Simulation summary

substitutional magnesium impurity at the Σ5 (210)[001] symmetric tilt grain boundary in face-centered cubic copper, Mg boundary coverage Γ = 1/(0.14 nm²), extension normal to the boundary at 0 K with the in-plane lattice clamped, bicrystal with 30 sites, least width 3.6 Å and 12 Å between adjacent boundaries, its length with clean boundaries defining zero strain by r2SCAN → Cu–Cu distance across the most strained bond at 0% strain 2.38 Å, largest interstitial hole radius at 0% strain, measured to the nearest atom centre 2.1 Å